{"compound": "Mo₆V", "space_group": "R3̄m, no. 166", "system": "(101̄1) face, d_slab = 3.7 Å", "method": "LDA", "E_vac − EF [eV]": 4.45}
{"compound": "calcium peroxide (CaO₂)", "space_group": "C2/c, no. 15", "system": "substitutional Sr impurity at the Ca site (Sr_Ca), substituted fraction x = 1/18", "method": "HSE", "theoretical largest energy gap near the Fermi level [eV]": 5.276, "theoretical E_LUMO − E_HOMO [eV]": 5.276}
{"compound": "Ge₄SSeTe₂", "space_group": "R3m, no. 160", "method": "HISS", "theoretical largest energy gap near the Fermi level [eV]": 0.615, "theoretical E_LUMO − E_HOMO [eV]": 0.615}
{"compound": "AlTaTiN", "space_group": "P6̄m2, no. 187", "system": "neutral N vacancy (V_N), cell size N_atoms = 32", "method": "r²SCAN+SOC", "DOS within ~0.4 eV of EF [states/eV per atom]": 0.415}
{"compound": "magnesium orthosilicate (Mg₂SiO₄)", "space_group": "Cmc2₁, no. 36", "system": "substitutional Ru impurity at the Mg site (Ru_Mg) (4-fold site), substituted fraction x = 1/12", "method": "DD-r²SCANH", "theoretical largest energy gap near the Fermi level [eV]": 5.408, "theoretical E_LUMO − E_HOMO [eV]": 5.408, "measured": "undoped Mg2SiO4 (forsterite, Pnma): band gap = 8.7 eV (300 K, normal-incidence specular reflectance)"}
{"compound": "AlIn₂Zr₃", "space_group": "P4/mmm, no. 123", "method": "LDA", "DOS within ~0.4 eV of EF [states/eV per atom]": 0.728}
{"compound": "SrIrZnSn", "space_group": "R3m", "system": "(11-20) surface, 6.6 Å film", "method": "r²SCAN", "surface formation energy [J/m^2]": 0.99}
{"compound": "AlRu₂Ti", "space_group": "P4/mmm, no. 123", "method": "GGA-PBEsol", "atomic volume [A^3/atom]": 13.7}